{"formula": "C1 S3 Y8", "sg": "R-3m", "xc": "r2SCAN+rVV10", "logarithmic derivative of the magnetic moment with respect to volume": 1.33, "hydrostatic bulk modulus [GPa]": 63.4}
{"formula": "B5 Co1 La1 O10", "sg": "P2_1/c", "xc": "r2SCAN+U", "mean Co spin magnetic moment including the spin polarization it induces [μ_B]": 3}
{"formula": "Y2Pd2Sn", "sg": "P4/mbm", "xc": "r²SCAN", "remark": "metallic, and in good metals electrons carry most of the heat", "B/G": 2.89, "speed of sound (longitudinal) [km s⁻¹]": 4.25, "transverse sound velocity [km s⁻¹]": 2.07, "average sound velocity [km s⁻¹]": 2.33, "TD [K]": 247, "κph,min [W/(m·K)]": 0.60}
{"formula": "Gd2MgIrO6", "sg": "P21/c", "case": "193Ir Mössbauer spectrum", "xc": "r²SCAN", "Ir IS vs. Ir metal [mm/s]": -1.03}
{"formula": "Cl6 Hg1 La1 Rb1", "sg": "P-31c", "xc": "r2SCAN+rVV10", "computed bandgap energy [eV]": 3.40}
{"formula": "Cs3 F7 La1", "sg": "Cm", "xc": "r²SCAN", "number of electrons in occupied 2p states per F atom": 5.6, "band center ε_2p − E_VBM of occupied F states [eV]": -0.94}
{"formula": "Pb3Cr2(PO4)4", "sg": "P21/c", "xc": "r2SCAN+U", "Cr-projected spin moment magnitude from a calculation with spin-orbit coupling [μ_B]": 2.43}
{"formula": "Ca1 La2 Te6 Y3", "sg": "C2/m", "xc": "r2SCAN+rVV10", "Fermi-level density of states [per eV per atom]": 0.56}